According to r2SCAN, IrNi2Ti3 in Cmmm has a magnetic moment of 0.0 μ_B/atom.
According to r2SCAN, IrNi2Co in P2/m has a bulk modulus B of 245 GPa.